{"formula": "Sr8PdBi5", "sg": "I-4", "xc": "r2SCAN+rVV10", "mean Bader basin volume (Sr) [Å³]": 22.0, "mean Bader basin volume (Pd) [Å³]": 45.0, "mean Bader basin volume (Bi) [Å³]": 55.9}
{"formula": "Ta2VB4 (tantalum vanadium boride)", "sg": "Immm", "xc": "DFT (r2SCAN)", "mean Bader basin volume (Ta) [Å³]": 12.6, "mean Bader basin volume (V) [Å³]": 8.6, "mean Bader basin volume (B) [Å³]": 8.7}
{"formula": "SrGa2As2 (strontium gallium arsenide)", "sg": "P63/mmc", "xc": "DFT (r2SCAN)", "mean Bader basin volume (Sr) [Å³]": 19.3, "mean Bader basin volume (Ga) [Å³]": 19.5, "mean Bader basin volume (As) [Å³]": 31.9}
{"formula": "Sc-Mg compound Sc3Mg", "sg": "P63/mmc", "xc": "DFT (r2SCAN)", "mean Bader basin volume (Sc) [Å³]": 21.5, "mean Bader basin volume (Mg) [Å³]": 16.7}
{"formula": "Sc-Pd-Pt compound Sc4PdPt3", "sg": "P4/mmm", "xc": "DFT (r2SCAN)", "mean Bader basin volume (Sc) [Å³]": 10.2, "mean Bader basin volume (Pd) [Å³]": 22.9, "mean Bader basin volume (Pt) [Å³]": 26.0}
{"formula": "C12H16Br2O2", "sg": "P-1", "xc": "r2SCAN+rVV10", "mean Bader basin volume (C) [Å³]": 8.9, "mean Bader basin volume (H) [Å³]": 6.4, "mean Bader basin volume (O) [Å³]": 15.5, "mean Bader basin volume (Br) [Å³]": 33.4}
{"formula": "Au-Sn-Bi compound Au4Sn2Bi3", "sg": "C2/m", "xc": "r2SCAN+rVV10", "mean Bader basin volume (Au) [Å³]": 24.9, "mean Bader basin volume (Sn) [Å³]": 20.8, "mean Bader basin volume (Bi) [Å³]": 26.9}
{"formula": "Sc-Cu-In compound Sc4Cu2In5", "sg": "P2/m", "xc": "DFT (r2SCAN)", "mean Bader basin volume (Sc) [Å³]": 12.3, "mean Bader basin volume (Cu) [Å³]": 19.7, "mean Bader basin volume (In) [Å³]": 28.0}
{"formula": "ZnBeSe2", "sg": "I-42d", "xc": "DFT (r2SCAN)", "mean Bader basin volume (Zn) [Å³]": 14.2, "mean Bader basin volume (Be) [Å³]": 2.4, "mean Bader basin volume (Se) [Å³]": 31.2}
{"formula": "CaNi4Bi12", "sg": "Im-3", "xc": "r2SCAN+rVV10", "mean Bader basin volume (Ca) [Å³]": 16.1, "mean Bader basin volume (Ni) [Å³]": 14.8, "mean Bader basin volume (Bi) [Å³]": 30.7}
{"formula": "Y-Sc-Ag compound Y4ScAg5", "sg": "P4/mmm", "xc": "DFT (r2SCAN)", "mean Bader basin volume (Y) [Å³]": 17.1, "mean Bader basin volume (Sc) [Å³]": 12.6, "mean Bader basin volume (Ag) [Å³]": 29.8}
{"formula": "Sc2TaGe2 (scandium tantalum germanide)", "sg": "P4/mbm", "xc": "DFT (r2SCAN)", "mean Bader basin volume (Sc) [Å³]": 11.2, "mean Bader basin volume (Ta) [Å³]": 23.2, "mean Bader basin volume (Ge) [Å³]": 23.6}
{"formula": "C6H10Cl6O2", "sg": "P21/c", "xc": "r2SCAN+rVV10", "mean Bader basin volume (C) [Å³]": 7.5, "mean Bader basin volume (H) [Å³]": 5.9, "mean Bader basin volume (O) [Å³]": 13.2, "mean Bader basin volume (Cl) [Å³]": 29.1}
{"formula": "La-Ru-In compound LaRuIn2", "sg": "Cmcm", "xc": "DFT (r2SCAN)", "mean Bader basin volume (La) [Å³]": 23.1, "mean Bader basin volume (Ru) [Å³]": 23.0, "mean Bader basin volume (In) [Å³]": 23.4}
{"formula": "Ca-Y-Rh compound Ca2Y2Rh3", "sg": "R-3m", "xc": "DFT (r2SCAN)", "mean Bader basin volume (Ca) [Å³]": 15.9, "mean Bader basin volume (Y) [Å³]": 15.9, "mean Bader basin volume (Rh) [Å³]": 32.3}
{"formula": "Mo2CoB2 (molybdenum cobalt boride)", "sg": "Immm", "xc": "DFT (r2SCAN)", "mean Bader basin volume (Mo) [Å³]": 12.3, "mean Bader basin volume (Co) [Å³]": 10.1, "mean Bader basin volume (B) [Å³]": 8.0}
{"formula": "Ce2Np2S7 (cerium neptunium sulfide)", "sg": "Imm2", "xc": "DFT (r2SCAN)", "mean Bader basin volume (Ce) [Å³]": 18.9, "mean Bader basin volume (Np) [Å³]": 19.2, "mean Bader basin volume (S) [Å³]": 24.4}
{"formula": "FrAgAu2S2 (francium silver gold sulfide)", "sg": "C2/m", "xc": "r2SCAN+rVV10", "mean Bader basin volume (Fr) [Å³]": 40.3, "mean Bader basin volume (Ag) [Å³]": 23.8, "mean Bader basin volume (Au) [Å³]": 28.5, "mean Bader basin volume (S) [Å³]": 25.4}
{"formula": "BiGa2Al(BO3)4", "sg": "C2", "xc": "DFT (r2SCAN)", "mean Bader basin volume (Bi) [Å³]": 16.4, "mean Bader basin volume (Ga) [Å³]": 6.8, "mean Bader basin volume (Al) [Å³]": 3.3, "mean Bader basin volume (B) [Å³]": 1.4, "mean Bader basin volume (O) [Å³]": 12.7}
{"formula": "Rb2NaTaSe4", "sg": "Fddd", "xc": "r2SCAN+rVV10", "mean Bader basin volume (Rb) [Å³]": 32.4, "mean Bader basin volume (Na) [Å³]": 9.4, "mean Bader basin volume (Ta) [Å³]": 16.4, "mean Bader basin volume (Se) [Å³]": 45.6}
{"formula": "CoSc2SnO6", "sg": "R3", "xc": "r2SCAN+U", "mean Bader basin volume (Co) [Å³]": 9.7, "mean Bader basin volume (Sc) [Å³]": 8.5, "mean Bader basin volume (Sn) [Å³]": 10.2, "mean Bader basin volume (O) [Å³]": 13.2}
{"formula": "Y-Pd-Al compound YPdAl11", "sg": "C2/m", "xc": "DFT (r2SCAN)", "mean Bader basin volume (Y) [Å³]": 16.8, "mean Bader basin volume (Pd) [Å³]": 27.9, "mean Bader basin volume (Al) [Å³]": 16.0}
{"formula": "NaPdAlF6 (sodium palladium aluminum fluoride)", "sg": "P-31c", "xc": "DFT (r2SCAN)", "mean Bader basin volume (Na) [Å³]": 8.4, "mean Bader basin volume (Pd) [Å³]": 15.6, "mean Bader basin volume (Al) [Å³]": 3.0, "mean Bader basin volume (F) [Å³]": 14.4}
{"formula": "Ba2Ti6O11N2", "sg": "Cm", "xc": "DFT (r2SCAN)", "mean Bader basin volume (Ba) [Å³]": 23.8, "mean Bader basin volume (Ti) [Å³]": 7.2, "mean Bader basin volume (O) [Å³]": 13.7, "mean Bader basin volume (N) [Å³]": 14.5}